Calculated properties

| crystal | space group | functional | remark | second-harmonic generation coefficient d32 [pm/V] | second-harmonic generation coefficient d33 [pm/V] | second-harmonic generation coefficient d31 [pm/V] |
|---|---|---|---|---|---|---|
| orthorhombic KZnPO4 | Pna21 | r²SCAN | signs depend on the cell's orientation | 0.86 | -0.72 | -0.22 |